Calculated properties

(110) NbMoPd4 surface (Pmmm), t_film = 6.8 Å by r2SCAN meta-GGA → electron work function 4.86 eV
CuSbSe (P213) by PET-OMat-S (machine-learned potential) → bulk modulus B 66 GPa
IrRh5Al6 (C2/m), substitutional zinc on the aluminum site (Zn_Al) (next to 2 Ir and 6 Rh), sublattice concentration 1/18 by GGA-PBEsol → mean density of states in a window of roughly ±0.4 eV centred on EF 0.293 states/eV per atom
Ir2CuZn5 (I4/mmm), substitutional indium on the zinc site (In_Zn) (next to 2 Cu, 4 Ir and 6 Zn), sublattice concentration 1/20 by r2SCAN meta-GGA → unit cell dimension a 5.375 Å, c-axis length 7.498 Å, average nearest-neighbor distance at the 12-coordinate dopant site 2.737 Å, change in cell volume per atom 1.851 %
Sb4SeTe5 (P2/m), 2D sheet, 1-layer-thick film by r2SCAN+D3(BJ) → EA 4.25 eV
ZrSe (P63/mmc) by GGA-PBEsol → mean density of states in a window of roughly ±0.4 eV centred on EF 0.369 states/eV per atom, isotropic shear modulus μ (Hill approximation) 79.67 GPa, E_VRH 198.6 GPa, elastic stiffness constant C11 182.5 GPa, elastic stiffness constant C12 92.55 GPa, elastic stiffness constant C13 94.86 GPa
TaNbW2Se8 (P3m1) by r2SCAN+rVV10 → unit cell dimension a 3.378 Å, c-axis length 26.06 Å
Ga2MnWO8 (Cmmm), substitutional mercury on the gallium site (Hg_Ga), sublattice concentration 1/8 by PBEsol+DMFT → maximum PM-phase persistent d-shell moment 2.971 μB, max. d-shell μ_inst 3.174 μB
(100) SrAgGe3 surface (I4mm), t_film = 9.1 Å by PBEsol+D3(BJ) → electron work function 3.75 eV
Co2Cu2Al (R-3m), Ga substituting for Al, 1 in 7 by vdW-DF2 (remark: doubtful: the cells may be in different spin or electronic states, so their differences needn't come from the stated change) → mean density of states in a window of roughly ±0.4 eV centred on EF 0.931 states/eV per atom, total spin moment ms of the cell 13.01 μB
(001) CoNi4 surface (I4/m), t_film = 3.5 Å by r2SCAN meta-GGA → net spin moment 1.01 Bohr magnetons per atom
PtPd3 (I4/mmm), neutral Pd vacancy (site 1 of 2), 32-atom cell, Pd-rich by SevenNet-l3i5 (machine-learned potential) → formation enthalpy 1.07 eV